tetragonal Hf3CoRu2 (space group P4/mmm) | DFT-r2SCAN | distance between the nearest hafnium and cobalt atoms: 2.76 Å | distance between the nearest hafnium and ruthenium atoms: 2.79 Å